{"formula": "amorphous InGaZnO4 of low density (5.24 g/cm³)", "case": "O vacancy (charge +1; the missing O was bonded to 3 In and 1 Zn; nearest metals In at 1.6 Å, In at 2.0 Å, In at 2.8 Å, Zn at 2.8 Å and Zn at 3.3 Å)", "xc": "HSE06 on r2SCAN geometries", "remark": "not checked against measurements; a learned potential made the glass; this form is never the stable one in HSE06", "standard deviation of the full EPR spectrum due to In, Ga and H hyperfine splittings [mT]": 252.8, "standard deviation σ of the entire In, Ga and H hyperfine pattern in ESR after removing the nucleus with the largest contribution [mT]": 147.1, "participation ratio (PR) of the spin density as a fraction of a roughly 170-atom cell": 0.047}